Relaxed structures from a DFT study of these cases, among others:
- an antiparallel bilayer of GaSe-type GaTe in AbbA BaaB stacking; sites lettered from the bottom, anions in capitals
- an antiparallel bilayer of GaSe-type GaTe in AbbA CbbC stacking; sites lettered from the bottom, anions in capitals
- an antiparallel bilayer of GaSe-type GaTe midway between AbbA BaaB and AbbA CbbC stacking; sites lettered from the bottom, anions in capitals
- an antiparallel bilayer of GaSe-type GaTe in AbbA AccA stacking; sites lettered from the bottom, anions in capitals
- an antiparallel bilayer of GaSe-type GaTe sliding from AbbA BaaB to AbbA CbbC stacking; sites lettered from the bottom, anions in capitals
- an antiparallel bilayer of GaSe-type GaTe with its upper layer shifted 1/6 of the cell's long diagonal from AbbA AccA stacking; sites lettered from the bottom, anions in capitals
- an antiparallel bilayer of GaSe-type GaTe with its upper layer shifted 5/12 of the cell's long diagonal from AbbA AccA stacking; sites lettered from the bottom, anions in capitals
- an antiparallel bilayer of GaSe-type GaTe with its upper layer shifted 7/12 of the cell's long diagonal from AbbA AccA stacking; sites lettered from the bottom, anions in capitals

They can include metastable forms, forms that only their symmetry keeps from distorting, and reference structures, such as a clean host or a free molecule. Many lattices were held, and may come from another functional.

A free-standing sheet (4 Ga and 4 Te atoms), relaxed in r2SCAN+rVV10:
8
Lattice="3.5194 -2.0319 0 3.5194 2.0319 0 0 0 28" pbc="T T F"
Te 0 0 6.879
Ga 2.346 0 8.143
Ga 2.346 0 10.571
Te 0 0 11.836
Te 0 0 16.164
Ga 4.693 0 17.429
Ga 4.693 0 19.857
Te 0 0 21.121

A free-standing sheet (4 Ga and 4 Te atoms), relaxed in r2SCAN+rVV10 with the layers' lateral shift held:
8
Lattice="3.5194 -2.0319 0 3.5194 2.0319 0 0 0 28" pbc="T T F"
Te 0.015 0 7.046
Ga 2.361 0 8.31
Ga 2.334 0 10.737
Te 7.021 0 12.002
Te 1.19 0 15.998
Ga 5.878 0 17.263
Ga 5.851 0 19.69
Te 1.158 0 20.954

A free-standing sheet (4 Ga and 4 Te atoms), relaxed in r2SCAN+rVV10:
8
Lattice="3.5194 -2.0319 0 3.5194 2.0319 0 0 0 28" pbc="T T F"
Te 0 0 7.258
Ga 2.346 0 8.522
Ga 2.346 0 10.95
Te 0 0 12.215
Te 2.346 0 15.785
Ga 0 0 17.05
Ga 0 0 19.478
Te 2.346 0 20.742

A free-standing sheet (4 Ga and 4 Te atoms), relaxed in r2SCAN+rVV10 with the layers' lateral shift held:
8
Lattice="3.5194 -2.0319 0 3.5194 2.0319 0 0 0 28" pbc="T T F"
Te 7.03 0 7.224
Ga 2.337 0 8.488
Ga 2.355 0 10.915
Te 0.01 0 12.18
Te 2.923 0 15.82
Ga 0.577 0 17.085
Ga 0.596 0 19.512
Te 2.942 0 20.776

A free-standing sheet (4 Ga and 4 Te atoms), relaxed in r2SCAN+rVV10 with the layers' lateral shift held:
8
Lattice="3.5194 -2.0319 0 3.5194 2.0319 0 0 0 28" pbc="T T F"
Te 7.035 0 7.197
Ga 2.342 0 8.461
Ga 2.351 0 10.888
Te 0.003 0 12.153
Te 3.517 0 15.847
Ga 1.168 0 17.112
Ga 1.177 0 19.539
Te 3.523 0 20.803

A free-standing sheet (4 Ga and 4 Te atoms), relaxed in r2SCAN+rVV10 with the layers' lateral shift held:
8
Lattice="3.5194 -2.0319 0 3.5194 2.0319 0 0 0 28" pbc="T T F"
Te 0.005 0 7.234
Ga 2.352 0 8.497
Ga 2.343 0 10.925
Te 7.031 0 12.189
Te 4.113 0 15.811
Ga 1.763 0 17.075
Ga 1.754 0 19.503
Te 4.101 0 20.766

A free-standing sheet (4 Ga and 4 Te atoms), relaxed in r2SCAN+rVV10:
8
Lattice="3.5194 -2.0319 0 3.5194 2.0319 0 0 0 28" pbc="T T F"
Te 0 0 7.277
Ga 2.346 0 8.54
Ga 2.346 0 10.968
Te 0 0 12.232
Te 4.693 0 15.768
Ga 2.346 0 17.032
Ga 2.346 0 19.46
Te 4.693 0 20.723

A free-standing sheet (4 Ga and 4 Te atoms), relaxed in r2SCAN+rVV10 with the layers' lateral shift held:
8
Lattice="3.5194 -2.0319 0 3.5194 2.0319 0 0 0 28" pbc="T T F"
Te 7.026 0 7.038
Ga 2.333 0 8.301
Ga 2.356 0 10.729
Te 0.016 0 11.995
Te 5.85 0 16.005
Ga 3.509 0 17.271
Ga 3.532 0 19.699
Te 5.878 0 20.962

A free-standing sheet (2 Ga and 2 Te atoms), relaxed in r2SCAN+rVV10:
4
Lattice="3.5194 -2.0319 0 3.5194 2.0319 0 0 0 28" pbc="T T F"
Te 0 0 11.522
Ga 2.346 0 12.786
Ga 2.346 0 15.214
Te 0 0 16.478

A free-standing sheet (4 Ga and 4 Te atoms), relaxed in rev-vdW-DF2:
8
Lattice="3.5455 -2.047 0 3.5455 2.047 0 0 0 28" pbc="T T F"
Te 0 0 6.874
Ga 2.364 0 8.156
Ga 2.364 0 10.605
Te 0 0 11.891
Te 0 0 16.109
Ga 4.727 0 17.395
Ga 4.727 0 19.844
Te 0 0 21.126

A free-standing sheet (4 Ga and 4 Te atoms), relaxed in rev-vdW-DF2 with the layers' lateral shift held:
8
Lattice="3.5455 -2.047 0 3.5455 2.047 0 0 0 28" pbc="T T F"
Te 0.016 0 7.031
Ga 2.379 0 8.313
Ga 2.351 0 10.763
Te 7.073 0 12.049
Te 1.2 0 15.951
Ga 5.922 0 17.237
Ga 5.893 0 19.687
Te 1.166 0 20.969

A free-standing sheet (4 Ga and 4 Te atoms), relaxed in rev-vdW-DF2:
8
Lattice="3.5455 -2.047 0 3.5455 2.047 0 0 0 28" pbc="T T F"
Te 0 0 7.248
Ga 2.364 0 8.53
Ga 2.364 0 10.981
Te 0 0 12.268
Te 2.364 0 15.732
Ga 0 0 17.019
Ga 0 0 19.47
Te 2.364 0 20.752

A free-standing sheet (4 Ga and 4 Te atoms), relaxed in rev-vdW-DF2 with the layers' lateral shift held:
8
Lattice="3.5455 -2.047 0 3.5455 2.047 0 0 0 28" pbc="T T F"
Te 7.083 0 7.22
Ga 2.356 0 8.502
Ga 2.371 0 10.952
Te 0.008 0 12.238
Te 2.946 0 15.762
Ga 0.583 0 17.048
Ga 0.599 0 19.498
Te 2.962 0 20.78

A free-standing sheet (4 Ga and 4 Te atoms), relaxed in rev-vdW-DF2 with the layers' lateral shift held:
8
Lattice="3.5455 -2.047 0 3.5455 2.047 0 0 0 28" pbc="T T F"
Te 7.088 0 7.205
Ga 2.361 0 8.487
Ga 2.368 0 10.937
Te 0.001 0 12.223
Te 3.544 0 15.777
Ga 1.177 0 17.063
Ga 1.185 0 19.513
Te 3.548 0 20.795

A free-standing sheet (4 Ga and 4 Te atoms), relaxed in rev-vdW-DF2 with the layers' lateral shift held:
8
Lattice="3.5455 -2.047 0 3.5455 2.047 0 0 0 28" pbc="T T F"
Te 0.006 0 7.24
Ga 2.369 0 8.522
Ga 2.361 0 10.972
Te 7.083 0 12.257
Te 4.145 0 15.743
Ga 1.775 0 17.028
Ga 1.767 0 19.478
Te 4.131 0 20.76

A free-standing sheet (4 Ga and 4 Te atoms), relaxed in rev-vdW-DF2:
8
Lattice="3.5455 -2.047 0 3.5455 2.047 0 0 0 28" pbc="T T F"
Te 0 0 7.298
Ga 2.364 0 8.579
Ga 2.364 0 11.03
Te 0 0 12.314
Te 4.727 0 15.686
Ga 2.364 0 16.97
Ga 2.364 0 19.421
Te 4.727 0 20.702

A free-standing sheet (4 Ga and 4 Te atoms), relaxed in rev-vdW-DF2 with the layers' lateral shift held:
8
Lattice="3.5455 -2.047 0 3.5455 2.047 0 0 0 28" pbc="T T F"
Te 7.078 0 7.031
Ga 2.35 0 8.313
Ga 2.374 0 10.763
Te 0.017 0 12.049
Te 5.892 0 15.951
Ga 3.536 0 17.237
Ga 3.559 0 19.687
Te 5.923 0 20.969

A free-standing sheet (2 Ga and 2 Te atoms), relaxed in rev-vdW-DF2:
4
Lattice="3.5455 -2.047 0 3.5455 2.047 0 0 0 28" pbc="T T F"
Te 0 0 11.493
Ga 2.364 0 12.775
Ga 2.364 0 15.225
Te 0 0 16.507

A free-standing sheet (4 Ga and 4 Te atoms), relaxed in optB86b-vdW:
8
Lattice="3.5362 -2.0416 0 3.5362 2.0416 0 0 0 28" pbc="T T F"
Te 0 0 6.88
Ga 2.357 0 8.165
Ga 2.357 0 10.609
Te 0 0 11.897
Te 0 0 16.103
Ga 4.715 0 17.391
Ga 4.715 0 19.835
Te 0 0 21.12

A free-standing sheet (4 Ga and 4 Te atoms), relaxed in optB86b-vdW with the layers' lateral shift held:
8
Lattice="3.5362 -2.0416 0 3.5362 2.0416 0 0 0 28" pbc="T T F"
Te 0.018 0 7.041
Ga 2.375 0 8.325
Ga 2.342 0 10.77
Te 7.052 0 12.058
Te 1.199 0 15.942
Ga 5.909 0 17.23
Ga 5.876 0 19.675
Te 1.161 0 20.959

A free-standing sheet (4 Ga and 4 Te atoms), relaxed in optB86b-vdW:
8
Lattice="3.5362 -2.0416 0 3.5362 2.0416 0 0 0 28" pbc="T T F"
Te 0 0 7.254
Ga 2.357 0 8.539
Ga 2.357 0 10.984
Te 0 0 12.272
Te 2.357 0 15.728
Ga 0 0 17.016
Ga 0 0 19.461
Te 2.357 0 20.746

A free-standing sheet (4 Ga and 4 Te atoms), relaxed in optB86b-vdW with the layers' lateral shift held:
8
Lattice="3.5362 -2.0416 0 3.5362 2.0416 0 0 0 28" pbc="T T F"
Te 7.064 0 7.223
Ga 2.349 0 8.508
Ga 2.366 0 10.953
Te 0.009 0 12.24
Te 2.938 0 15.76
Ga 0.581 0 17.047
Ga 0.598 0 19.492
Te 2.955 0 20.777

A free-standing sheet (4 Ga and 4 Te atoms), relaxed in optB86b-vdW with the layers' lateral shift held:
8
Lattice="3.5362 -2.0416 0 3.5362 2.0416 0 0 0 28" pbc="T T F"
Te 7.069 0 7.209
Ga 2.354 0 8.493
Ga 2.362 0 10.938
Te 0.001 0 12.225
Te 3.535 0 15.775
Ga 1.174 0 17.062
Ga 1.182 0 19.507
Te 3.539 0 20.791

A free-standing sheet (4 Ga and 4 Te atoms), relaxed in optB86b-vdW with the layers' lateral shift held:
8
Lattice="3.5362 -2.0416 0 3.5362 2.0416 0 0 0 28" pbc="T T F"
Te 0.006 0 7.242
Ga 2.363 0 8.526
Ga 2.354 0 10.971
Te 7.064 0 12.258
Te 4.134 0 15.742
Ga 1.771 0 17.029
Ga 1.762 0 19.474
Te 4.12 0 20.758

A free-standing sheet (4 Ga and 4 Te atoms), relaxed in optB86b-vdW:
8
Lattice="3.5362 -2.0416 0 3.5362 2.0416 0 0 0 28" pbc="T T F"
Te 0 0 7.299
Ga 2.357 0 8.583
Ga 2.357 0 11.028
Te 0 0 12.315
Te 4.715 0 15.685
Ga 2.357 0 16.972
Ga 2.357 0 19.417
Te 4.715 0 20.701

A free-standing sheet (4 Ga and 4 Te atoms), relaxed in optB86b-vdW with the layers' lateral shift held:
8
Lattice="3.5362 -2.0416 0 3.5362 2.0416 0 0 0 28" pbc="T T F"
Te 7.056 0 7.043
Ga 2.342 0 8.327
Ga 2.37 0 10.772
Te 0.019 0 12.059
Te 5.875 0 15.941
Ga 3.524 0 17.228
Ga 3.551 0 19.673
Te 5.91 0 20.957

A free-standing sheet (2 Ga and 2 Te atoms), relaxed in optB86b-vdW:
4
Lattice="3.5362 -2.0416 0 3.5362 2.0416 0 0 0 28" pbc="T T F"
Te 0 0 11.493
Ga 2.357 0 12.778
Ga 2.357 0 15.222
Te 0 0 16.507

A free-standing sheet (2 Ga and 2 Te atoms), relaxed in LDA with the lattice free:
4
Lattice="3.4745 -2.006 0 3.4745 2.006 0 0 0 19" pbc="T T F"
Te 0 0 7.038
Ga 2.316 0 8.3
Ga 2.316 0 10.7
Te 0 0 11.962

A free-standing sheet (4 Ga and 4 Te atoms), relaxed in LDA:
8
Lattice="3.4745 -2.006 0 3.4745 2.006 0 0 0 28" pbc="T T F"
Te 0 0 6.984
Ga 2.316 0 8.246
Ga 2.316 0 10.645
Te 0 0 11.911
Te 0 0 16.089
Ga 4.633 0 17.355
Ga 4.633 0 19.754
Te 0 0 21.016

A free-standing sheet (4 Ga and 4 Te atoms), relaxed in LDA with the layers' lateral shift held:
8
Lattice="3.4745 -2.006 0 3.4745 2.006 0 0 0 28" pbc="T T F"
Te 0.013 0 7.156
Ga 2.329 0 8.418
Ga 2.306 0 10.817
Te 6.934 0 12.083
Te 1.173 0 15.917
Ga 5.801 0 17.183
Ga 5.778 0 19.582
Te 1.146 0 20.844

A free-standing sheet (4 Ga and 4 Te atoms), relaxed in LDA:
8
Lattice="3.4745 -2.006 0 3.4745 2.006 0 0 0 28" pbc="T T F"
Te 0 0 7.403
Ga 2.316 0 8.665
Ga 2.316 0 11.065
Te 0 0 12.333
Te 2.316 0 15.667
Ga 0 0 16.935
Ga 0 0 19.335
Te 2.316 0 20.597

A free-standing sheet (4 Ga and 4 Te atoms), relaxed in LDA with the layers' lateral shift held:
8
Lattice="3.4745 -2.006 0 3.4745 2.006 0 0 0 28" pbc="T T F"
Te 6.939 0 7.367
Ga 2.306 0 8.629
Ga 2.326 0 11.029
Te 0.01 0 12.296
Te 2.885 0 15.704
Ga 0.569 0 16.971
Ga 0.589 0 19.371
Te 2.905 0 20.633

A free-standing sheet (4 Ga and 4 Te atoms), relaxed in LDA with the layers' lateral shift held:
8
Lattice="3.4745 -2.006 0 3.4745 2.006 0 0 0 28" pbc="T T F"
Te 6.945 0 7.341
Ga 2.313 0 8.603
Ga 2.322 0 11.002
Te 0.002 0 12.269
Te 3.472 0 15.731
Ga 1.153 0 16.998
Ga 1.162 0 19.397
Te 3.478 0 20.659

A free-standing sheet (4 Ga and 4 Te atoms), relaxed in LDA with the layers' lateral shift held:
8
Lattice="3.4745 -2.006 0 3.4745 2.006 0 0 0 28" pbc="T T F"
Te 0.006 0 7.392
Ga 2.322 0 8.654
Ga 2.313 0 11.053
Te 6.94 0 12.32
Te 4.062 0 15.68
Ga 1.74 0 16.947
Ga 1.731 0 19.346
Te 4.047 0 20.608

A free-standing sheet (4 Ga and 4 Te atoms), relaxed in LDA:
8
Lattice="3.4745 -2.006 0 3.4745 2.006 0 0 0 28" pbc="T T F"
Te 0 0 7.46
Ga 2.316 0 8.722
Ga 2.316 0 11.122
Te 0 0 12.387
Te 4.633 0 15.613
Ga 2.316 0 16.878
Ga 2.316 0 19.278
Te 4.633 0 20.54

A free-standing sheet (4 Ga and 4 Te atoms), relaxed in LDA with the layers' lateral shift held:
8
Lattice="3.4745 -2.006 0 3.4745 2.006 0 0 0 28" pbc="T T F"
Te 6.939 0 7.154
Ga 2.306 0 8.416
Ga 2.324 0 10.815
Te 0.013 0 12.08
Te 5.778 0 15.92
Ga 3.467 0 17.185
Ga 3.484 0 19.584
Te 5.801 0 20.846

A free-standing sheet (2 Ga and 2 Te atoms), relaxed in LDA:
4
Lattice="3.4745 -2.006 0 3.4745 2.006 0 0 0 28" pbc="T T F"
Te 0 0 11.538
Ga 2.316 0 12.8
Ga 2.316 0 15.2
Te 0 0 16.462

A free-standing sheet (4 Ga and 4 Te atoms), relaxed in r2SCAN+rVV10 with the layers' lateral shift held:
8
Lattice="3.5194 -2.0319 0 3.5194 2.0319 0 0 0 28" pbc="T T F"
Te 3.517 2.017 7.128
Ga 2.344 -0.015 8.391
Ga 2.349 0.012 10.819
Te 3.521 -2.014 12.084
Te 3.518 0.49 15.916
Ga 1.17 0.496 17.181
Ga 1.175 0.523 19.609
Te 3.521 0.523 20.872
